Computed values

O20Sb12Si (space group I23, no. 197) by r²SCANh (remark: without LO-TO splitting) → highest optical phonon frequency at Γ 850 cm-1
GeSbSe2F (space group C2/m) by HSE06+D3 (remark: without LO-TO splitting) → highest optical phonon frequency at Γ 372 cm-1
SmAcBe2O5 (space group C2) by r²SCAN (remark: without LO-TO splitting) → highest optical phonon frequency at Γ 866 cm-1
MgNb2O4 (space group Pnnm) by HSE06 (remark: without LO-TO splitting) → highest optical phonon frequency at Γ 743 cm-1
B3CaO7Y (space group Cmm2, no. 35) by r²SCAN (remark: without LO-TO splitting) → highest optical phonon frequency at Γ 1183 cm-1
cadmium orthosilicate (Cd2SiO4) (space group R-3, no. 148) by r²SCAN0 (remark: without LO-TO splitting) → highest optical phonon frequency at Γ 995 cm-1
CsO6Te2 (space group R-3m, no. 166) by r²SCAN (remark: without LO-TO splitting) → highest optical phonon frequency at Γ 744 cm-1
AgIr2S4 (space group C2/m, no. 12) by HSE06 (remark: without LO-TO splitting) → highest optical phonon frequency at Γ 431 cm-1
fergusonite YNbO4 (space group C2/c) by r²SCAN (remark: without LO-TO splitting) → highest optical phonon frequency at Γ 811 cm-1 [observed: highest zone-centre phonon = 832 cm⁻¹ (M fergusonite (monoclinic), Raman-active modes only, Raman spectroscopy)]
Cs2Rb3KTa2O8 (space group R3) by PBE0 (remark: without LO-TO splitting) → highest optical phonon frequency at Γ 854 cm-1
AuO2Y (space group R-3m, no. 166) by r²SCANh (remark: without LO-TO splitting) → highest optical phonon frequency at Γ 668 cm-1
As2GeSi (space group Cm, no. 8) by r²SCAN (remark: without LO-TO splitting) → highest optical phonon frequency at Γ 502 cm-1
WMoO6 (space group P21/c) by r²SCAN (remark: without LO-TO splitting) → highest optical phonon frequency at Γ 1050 cm-1
lanthanum titanium oxynitride (LaTiO2N) (space group Ima2, no. 46) by r²SCAN (remark: without LO-TO splitting) → highest optical phonon frequency at Γ 842 cm-1
InLa2N3 (space group C2/c, no. 15) by r²SCANh (remark: without LO-TO splitting) → highest optical phonon frequency at Γ 728 cm-1
As2TeSe2 (space group R-3m) by HSE06+D3 (remark: without LO-TO splitting) → highest optical phonon frequency at Γ 248 cm-1
Bi3NbO7 (space group P21, no. 4) by HSE06 (remark: without LO-TO splitting) → highest optical phonon frequency at Γ 858 cm-1
Zr3SeS5 (space group Pmn21) by r²SCAN+rVV10 (remark: without LO-TO splitting) → highest optical phonon frequency at Γ 404 cm-1
Gd3ScO6 (space group P21/c) by r²SCAN (remark: without LO-TO splitting) → highest optical phonon frequency at Γ 640 cm-1
Ni3Sb4Th3 (space group I-43d, no. 220) by r²SCAN (remark: without LO-TO splitting) → highest optical phonon frequency at Γ 195 cm-1
AlCd2KTe4 (space group I-42m, no. 121) by r²SCAN+rVV10 (remark: without LO-TO splitting) → highest optical phonon frequency at Γ 330 cm-1
hafnium titanate (HfTiO4) (space group I41/a, no. 88) by r²SCAN (remark: without LO-TO splitting) → highest optical phonon frequency at Γ 788 cm-1
CdSiP2 (space group Pna21) by HSEsol (remark: without LO-TO splitting) → highest optical phonon frequency at Γ 511 cm-1
HfMg4O12W2 (space group R-3, no. 148) by r²SCAN (remark: without LO-TO splitting) → highest optical phonon frequency at Γ 854 cm-1